Within rev-vdW-DF2, the reaction HF* → F* + H* on Ni/Si-terminated NiSi(010) (axes b < a < c) (remark: this method missed its lab check; the saddle is mainly another motion than the bond's breaking) is found to have an activation energy (Ea) relative to the adsorbed reactant state of 0.06 eV and a transition-state energy referenced to the vapour-phase reactant of -0.15 eV. Within DFT-PBEsol, wurtzite GaN with Sc on 20.8% of the cation sites (stress-free, one quasi-random Ga38Sc10N48 cell, single domain) (remark: not checked against measurements) is found to have a C11 of 294 GPa, a C12 of 133 GPa, a C13 of 113 GPa, a C33 of 278 GPa and a C44 of 76 GPa. the gas-phase reaction POCl3 + HF → POFCl2 + HCl was studied in transition-state theory on r2SCAN-D4//PBE0-D3(BJ) (remark: not checked against measurements; the barrier from the reactants' complex may be much higher), where its log10 of the pseudo-first-order rate constant in s⁻¹ at 100 Pa of co-reactant and 200 °C equals -15.7, its log10 of the pseudo-first-order rate constant in s⁻¹ at 100 Pa of co-reactant and 300 °C equals -12.4 and its log10 of the pseudo-first-order rate constant in s⁻¹ at 100 Pa of co-reactant and 400 °C equals -10.0. An O atom (bonded to 1 In, 1 Ga and 2 Zn; 3.69 Å from the defect) at an O vacancy holding two H (charge 0; as two H on metals; the missing O was bonded to 2 In and 2 Ga; nearest metals Ga at 1.8 Å, In at 2.1 Å, Ga at 2.4 Å, In at 2.5 Å and In at 3.6 Å) in a-InGaZnO₄ model prepared by cooling at 270 K/ps was studied in LAK on r2SCAN geometries (remark: such values missed their lab check; a learned potential made the glass), where its ¹⁷O quadrupolar coupling constant C_Q equals 2.58 MHz. the Si–O bond-breaking reaction of water with SiF₃-OSiH₃ (a cluster mimicking SiO₂) promoted by aqueous ethane-1,2-diamine (extra explicit waters: 3, etchant: 1 M, mechanism: associative, path: alternative to the lowest found) was studied in ωB97M-V/C-PCM//B3LYP-D4 (remark: this method missed its lab check; rough, as a constrained structure stands in for a saddle), where its effective activation Gibbs energy at 25 °C (maximum rise above the lowest preceding minimum, reactants included) equals 43.9 kJ/mol. the gas-phase dissociative ionization e⁻ + InMe2(vinyl) → InMe2⁺ + C2H3 + 2 e⁻ was studied in PBE0-D3(BJ)//ωB97X-D3(BJ) (remark: not checked against measurements), where its thermodynamic threshold energy at 0 K equals 8.75 eV. A C atom (bonded to 3 H and N; one of 8 alike) of intact adsorbed Hf(NMe2)4 on O-precovered Ru(0001) (0.25 ML, hcp sites, 2×2) (θ = 0.99 nm⁻²) was studied in r2SCAN on r2SCAN+rVV10 geometries, where its Q_Bader of C (ground state) equals 0.31 e, its q_Bader(C) with the core hole (hole charge included) equals -0.78 e, its adsorbate Bader electron gain in the core-hole state (overstates charge transfer) equals 0.45 and its range of initial-state C 1s core-level shifts among like atoms (max − min) equals 0.40 eV. Within transition-state theory with Eckart tunneling on PW6B95-D3(BJ)//ωB97X-D3(BJ), the gas-phase reaction Al(CH3CH(CH3)O)(CH3)2 + cyclo[NHSiH2NHSiH2] → Al(cyclo[NSiH2NHSiH2])(CH3)2 + CH3CH(CH3)OH (second reactant: a molecular model of a silazane ring of two Si; surface modeled: silicon nitride) (remark: not checked against measurements; a structure keeps a stray imaginary mode; overstated, as the saddle lies below the reactants) is found to have a log₁₀ of the second-order rate constant (cm³ molecule⁻¹ s⁻¹) in the infinite-pressure limit at 100 °C of -13.0, a log₁₀ of the second-order rate constant (cm³ molecule⁻¹ s⁻¹) in the infinite-pressure limit at 200 °C of -12.9, a log₁₀ of the second-order rate constant (cm³ molecule⁻¹ s⁻¹) in the infinite-pressure limit at 300 °C of -13.3 and a log₁₀ of the second-order rate constant (cm³ molecule⁻¹ s⁻¹) in the infinite-pressure limit at 400 °C of -13.6. Within r2SCAN+rVV10, the reaction O-H* + IMe → O* and (IMe·H)* (IMe = 1,3-dimethylimidazol-2-ylidene) on SiOCH model surface of methylated a-SiO₂ (2.8 Si-CH₃/nm², 1.4 OH/nm²) (A = 1.45 nm² per cell) (remark: this method missed its lab check on barriers; one patch of a glass that a learned potential made; the slab may have a lower form) is found to have an activation energy from the adsorbed state of 0.00 eV and a saddle-point energy relative to the isolated reactants of -1.25 eV. Within transition-state theory on RPBE-D3(0) on r2SCAN+rVV10 geometries, one He atom on free-standing monolayer 1H-MoS2 with two neighbouring S vacancies in the upper face (remark: not checked against measurements; rough, by a factor of ten or more; no tunnelling) is found to have a log10(rate/s⁻¹) for single-pore barrier crossing from the gas (p = 1 bar, T = 25 °C) of -82.8 and a log10(rate/s⁻¹) for single-pore barrier crossing from the gas (p = 1 bar, T = 400 °C) of -33.0. Within r2SCAN+rVV10, MoO2Cl2 adsorbed on a full inhibitor layer of pyridine (bound by pyridine → C5H4N* + ½ H2; 4.7 per nm²) on clean tungsten (110) surface (A = 1.48 nm² per cell) (remark: it binds more strongly between the inhibitors; the adsorbed precursor is ionized, so this holds only at about one per cell) is found to have a closest Mo···H contact, Mo of the molecule to H of an inhibitor of 2.92 angstrom, a vertical distance of the precursor's Mo above the undisturbed layer's highest heavy atom of 2.1 angstrom and a q_Bader of the adsorbed molecule of -0.66 e. Ti on Ta's site in Ta (space group Im-3m) was studied in DFT-PBEsol (remark: this method missed its lab check), where its defect relaxation volume equals -1.2 Å³, its dE_f/dε for biaxial strain in the (110) plane, tension positive equals 15 meV/% and its strain derivative of the defect formation energy under uniaxial tension along [100] equals 4 meV/%. Within harmonic transition-state theory on optB88-vdW//rev-vdW-DF2, the reaction Ti(CH2)(CH3)Cp2* → Ti(CH3)Cp2* + CH2* on Al-terminated Al3Ti(110) (remark: the same calculation in rev-vdW-DF2 missed its lab check on barriers; no saddle was found on the path) is found to have a log10 of the rate constant of the forward reaction in s⁻¹ at 200 °C of 9.6, a log10 of the rate constant of the forward reaction in s⁻¹ at 300 °C of 10.6, a log10 of the rate constant of the forward reaction in s⁻¹ at 400 °C of 11.4 and a log10 of the reverse rate coefficient in s⁻¹ per surface site at 300 °C, for unit coverages of the reacting species of 10.4. A complex of a C dopant on an O site and a F dopant on an O site in monoclinic HfO₂ (space group P2₁/c, monoclinic) (minimum-energy configuration at every charge state) was studied in DFT-r2SCAN (remark: not checked against measurements), where its Ω_rel for q = -1 with EF at the valence-band maximum equals 8.3 Å³, its defect relaxation volume in charge state -1 at EF = E_CBM equals 7.4 Å³, its sensitivity of the defect formation energy to biaxial tensile strain in the (001) plane, charge state -1, electron chemical potential at the VBM equals -117 meV/% and its strain coefficient of the formation energy for uniaxial stress along [100], tension positive, charge state q = -1, EF = VBM equals -104 meV/%. Within r2SCAN+rVV10, H2 adsorbed on Si(100)-(2×1), with one H on each dimer atom, carrying the product of Si-H* + MoCl5 → Si-MoCl4* + HCl (1.18 nm² cell) is found to have a shift in the slab cell's dipole moment caused by adsorption (positive end towards vacuum counted as positive) of 0.01 e Å, a ZPVE contribution to the adsorption energy of 0.03 eV and a harmonic adsorption entropy at 250 °C and 1 bar of -52 J/(mol K). Within CCSD(T)//ωB97X-D3(BJ), gas-phase negative ion formation via e⁻ + AlF₃(C₂H₄) → AlF₂(C₂H₄)⁻ + F (remark: not checked against measurements) is found to have a thermodynamic threshold energy at 0 K of 4.48 eV. Within HSE06 on r2SCAN geometries, an H atom (neighbours Ga at 1.63 Å (which has 4 O), Ga at 2.00 Å (5 O); nearest O at 2.41 and 2.53 Å) at an O vacancy holding one H (charge 0; as H on metal; the missing O was bonded to 2 In and 2 Ga; nearest metals In at 1.7 Å, Zn at 1.8 Å, Ga at 2.2 Å, Ga at 3.2 Å and Ga at 3.6 Å) in amorphous mixed oxide of indium, gallium and zinc in the atomic proportions 2:3:1 (remark: not checked against measurements; a learned potential made the glass; it may ionize in a larger cell; this form is never the stable one in HSE06) is found to have an isotropic part of the ¹H hyperfine tensor of 25.3 MHz, a principal value of A(¹H) with the smallest magnitude of 24.2 MHz, a principal value of A(¹H) with the second-largest magnitude of 24.6 MHz and a principal value of A(¹H) with the largest magnitude of 27.2 MHz. Within rev-vdW-DF2, Mo(CH₂CHCHCH₂)₂* → Mo(CH₂CHCHCH₂)(CH₂CHCCH₂)* + H* on Mo(110) (remark: this method puts whole depositions too far uphill) is found to have an energy change of the surface reaction, each species adsorbed on its own of -0.32 eV. the second intermediate in the aqueous cleavage of the Hf-O bond of Hf(OH)3-OSi(OH)3 (a cluster model of a silicate of Hf) by HF (3 further explicit waters, etchant at 1 mol/L, a path on which the metal first binds the new group; at this point: with the bond whole and a new group other than water on the metal) was studied in ωB97M-V/SMD//B3LYP-D4, where its Wiberg bond order (WBO) of the hafnium–oxygen bond to the leaving group equals 0.27, its IAO net charge q(Hf) of the central atom equals 1.78 e, its intrinsic atomic orbital (IAO) charge of the departing oxygen equals -0.86 e and its Hf-F WBO (newly formed bond) equals 0.63. the reaction TiBr4* + SiCl3* → TiBr3* + SiBrCl3* on Si-terminated C49-TiSi2(021) (axes a < c < b) was studied in harmonic transition-state theory on optB88-vdW//rev-vdW-DF2 (remark: the same calculation in rev-vdW-DF2 missed its lab check on barriers; the surface itself rearranges; the path may rise further; only an estimate, as no saddle converged; further bonds break past the saddle), where its log10 of the reverse rate coefficient in s⁻¹ per surface site at 300 °C, for unit coverages of the reacting species equals 12.7. SrAg₄Sb₂ (space group R-3m, rhombohedral) (r²SCAN geometry) was studied in r2SCAN+SOC + Boltzmann transport with a constant mean free path (remark: the same calculation in r2SCAN missed its lab check; the mean Hall coefficient's sign depends on the scattering that is assumed), where its low-field Hall coefficient R0 for H ∥ a at T = 295 K equals -41.2 ×10⁻¹⁰ m³/C, its ordinary Hall coefficient R0 in the low-field limit (T = 295 K, H ∥ c, negative for electrons) equals 36.0 ×10⁻¹⁰ m³/C and its ordinary ⟨RH⟩ (295 K, B → 0, orientation average) equals -15.5 ×10⁻¹⁰ m³/C. single Cs atom on suspended 1H-MoS₂ monolayer with a 21.8° 5-7 tilt grain boundary having Mo-Mo bonds was studied in r2SCAN+rVV10 (remark: not checked against measurements), where its through-plane migration barrier across the sheet from the landing site equals 8.19 eV. Mo(NH₂)F₂* dissociation to Mo(NH)F₂* and H* on the Mo/N termination of β-Mo₂N(001) was studied in r2SCAN+rVV10//rev-vdW-DF2 (remark: the same calculation in rev-vdW-DF2 missed its lab check), where its activation energy (Ea) relative to the adsorbed reactant state equals 1.23 eV. an isolated neutral Rb–Bi atom pair (ΔE = E_pair − ΣE_atom, lowest electronic state identified) was studied in scalar-relativistic Hartree-Fock (remark: not checked against measurements; lacks spin-orbit coupling, which matters here), where its interatomic potential energy U(r) at r = 3 Å equals 0.472 eV.